Computed values

Ti₃PtSi₄ [Pm], neutral Bᵢ defect, periodic cell with 32 atoms | PBEsol | density of electronic states g(E) within roughly 0.4 eV on either side of the Fermi level 0.531 states/eV per atom
ZrVS₄ [P2/m] | PBE+D3(BJ) | density of electronic states g(E) within roughly 0.4 eV on either side of the Fermi level 0.501 states/eV per atom | spin polarisation in the vicinity of the Fermi level 66.56 % | maximum site-projected spin moment 0.989 Bohr magnetons
C15 ZrV₂ [Fd3̄m], Ta_Zr defect, 1 of 8 replaced | PBE (remark: doubtful) | density of electronic states g(E) within roughly 0.4 eV on either side of the Fermi level 1.696 states/eV per atom
LiRh₂Si₂ [P4/mbm], In_Si defect, 1 of 12 replaced | PBE | density of electronic states g(E) within roughly 0.4 eV on either side of the Fermi level 0.266 states/eV per atom
Ga₂Al₂N₃As [P3m1], Zn_Ga defect (4-fold site), 1 of 8 replaced | r2SCAN | density of electronic states g(E) within roughly 0.4 eV on either side of the Fermi level 0.070 states/eV per atom
Hf₄TiN₅ [R3̄m], neutral V_Hf defect (site 2 of 2), periodic cell with 30 atoms | revPBE | density of electronic states g(E) within roughly 0.4 eV on either side of the Fermi level 0.250 states/eV per atom
Hf₅CN₄ [R3̄m], neutral Oᵢ defect, periodic cell with 30 atoms | TPSS | density of electronic states g(E) within roughly 0.4 eV on either side of the Fermi level 0.225 states/eV per atom
Ti3CN2 [Immm] | PBEsol | density of electronic states g(E) within roughly 0.4 eV on either side of the Fermi level 0.344 states/eV per atom | Drude plasma energy ħω_p averaged over directions 6.378 eV | directionally averaged resistivity–mean free path product 7.944 10⁻¹⁶ Ω m² | energy of mixing ΔE_mix (reference states: TiN and TiC, both in space group Fm3̄m) -29.19 meV atom⁻¹
Fe₃Co [R3̄m] | PBE | density of electronic states g(E) within roughly 0.4 eV on either side of the Fermi level 0.876 states/eV per atom | spin polarisation in the vicinity of the Fermi level -0.93 % | maximum site-projected spin moment 2.327 Bohr magnetons
ScAl₂As₃ [P6̄m2] | RPBE | density of electronic states g(E) within roughly 0.4 eV on either side of the Fermi level 0.266 states/eV per atom
Ti₂TaGe₃ [P2/c] | PBEsol | density of electronic states g(E) within roughly 0.4 eV on either side of the Fermi level 0.596 states/eV per atom
LuNi₂Si₂ [I4/mmm], biaxially strained by -1% in the (001) plane | WC | density of electronic states g(E) within roughly 0.4 eV on either side of the Fermi level 0.619 states/eV per atom
pyrite-type PtSb₂ [Pa3̄], Co_Pt defect, 1 of 8 replaced | PBEsol | density of electronic states g(E) within roughly 0.4 eV on either side of the Fermi level 0.286 states/eV per atom
WTiO₄ [P4̄2₁m], neutral V_W defect, periodic cell with 24 atoms | PBEsol | density of electronic states g(E) within roughly 0.4 eV on either side of the Fermi level 0.225 states/eV per atom
WSi₂ [Immm], In_Si defect, -0.5% biaxial strain in the (100) plane, 1/18 doping | PBE | density of electronic states g(E) within roughly 0.4 eV on either side of the Fermi level 0.168 states/eV per atom
RuIrO4 [Cmmm] | LDA | density of electronic states g(E) within roughly 0.4 eV on either side of the Fermi level 0.499 states/eV per atom
TaNbC₂ [P6̄m2] | PBEsol | density of electronic states g(E) within roughly 0.4 eV on either side of the Fermi level 0.422 states/eV per atom
Ta3MoO6 [R3] | r2SCAN | density of electronic states g(E) within roughly 0.4 eV on either side of the Fermi level 0.518 states/eV per atom
Ta₃Mo₂CrN₆ [P3m1] | LDA | density of electronic states g(E) within roughly 0.4 eV on either side of the Fermi level 0.436 states/eV per atom
La₂Mg₇Cd [C222] | PBEsol | density of electronic states g(E) within roughly 0.4 eV on either side of the Fermi level 0.712 states/eV per atom
GaAl₄ [P1̄], neutral Bᵢ defect, periodic cell with 35 atoms | PBEsol | density of electronic states g(E) within roughly 0.4 eV on either side of the Fermi level 0.386 states/eV per atom
IrSn [P3̄m1] | PBE | density of electronic states g(E) within roughly 0.4 eV on either side of the Fermi level 0.467 states/eV per atom
HfW₂TiO₈ [Pmmm] | AM05+U | density of electronic states g(E) within roughly 0.4 eV on either side of the Fermi level 0.602 states/eV per atom
Sc₄Ir₇Si₆ [Im3̄m] | TPSS | density of electronic states g(E) within roughly 0.4 eV on either side of the Fermi level 0.444 states/eV per atom